Computed values

Crystal; Space group; Theory; Remark; Energy of mixing from YbNi2Si2 and YbCo2Si2 in the I4/mmm structure [meV/atom]
YbCoNiSi2; F222, orthorhombic; AM05; doubtful: it includes the strain energy of another functional's geometry; 18.74